Calculations on orthorhombic CS2 in Cmce (at 3 GPa) with HLE16 (remark: doubtful) yield a directional harmonic mean hole mass ⟨1/m_h*⟩⁻¹ of 1.195 m₀.